Calculations on the band of the Si-O stretch of OH bonded to Si (mixed with the bend of OH bonded to Si; motion of the slab's own bonds; the higher in wavenumber of 2 such; one mode per cell) at the reacting site after the step O-H* + SiCl4 → O-SiCl3* + HCl on amorphous SiO2 with 4.1 OH per nm² (1.5 nm² cell) with r2SCAN+rVV10 (remark: one small patch, and a learned potential made the glass; the product may have lower forms) yield a mean length of the bonds involved in the stretch of 1.630 Å and a longitudinal Cartesian force constant between the bonded atoms of 26.0 eV/Å².